Compound, Case, Functional, Remark, Result
solid Zn(C9H12N2)(acac)2 (C9H12N2 has SMILES c1cc(N2CCCC2)ccn1), "molecular crystal, space group Fdd2, 2 formula units per primitive cell", rev-vdW-DF2, -, "mass density 1.479 g/cm^3; lattice constant along the shortest cell axis 11.087 angstrom; second-largest lattice constant 12.176 angstrom; maximum lattice parameter, max(a, b, c) 27.391 angstrom"
amorphous Si3N4 with 4.3 NH2 and 4.3 NH per nm², "reaction N-H* + Si(nBu)(OH)3 → N-Si(nBu)(OH)2* + H2O (Si(nBu)(OH)3 = butyltrihydroxysilane), 1.16 nm² cell, gas at 10 Pa", transition-state theory on r2SCAN+rVV10, this method missed its lab check on sticking probabilities; its edge-sharing tetrahedra may be unusually reactive; one patch of a glass that a learned potential made; the slab has a lower form; with estimated vibrations, "log10(r_net / s⁻¹) per site at 150 °C, competing reactions neglected -6.4; log10(r_net / s⁻¹) per site at 250 °C, competing reactions neglected -5.6; log10(r_net / s⁻¹) per site at 350 °C, competing reactions neglected -5.3; log10(r_net / s⁻¹) per site at 450 °C, competing reactions neglected -5.1"
N dangling bond (backed by two Si) near the interface of Si3N4 on Si(001), distance from interface 2 into the amorphous Si3N4: 1.4 Å, TASK, one site in one model; shallow levels aren't counted, equilibrium charge state for any Fermi level position in the Si gap -1 e
the gas-phase protolysis MoH2Cp2 + HCOOH → MoH(HCOO)Cp2 + H2, -, transition-state theory with Eckart tunneling on r2SCAN-D4//ωB97X-D3(BJ), the same calculation in ωB97M-V missed its lab check on rates, log10 of the high-pressure-limit rate constant (cm³ molecule⁻¹ s⁻¹) at 100 °C -31.9; log10 of the high-pressure-limit rate constant (cm³ molecule⁻¹ s⁻¹) at 200 °C -28.1; log10 of the high-pressure-limit rate constant (cm³ molecule⁻¹ s⁻¹) at 300 °C -25.5; log10 of the high-pressure-limit rate constant (cm³ molecule⁻¹ s⁻¹) at 400 °C -23.7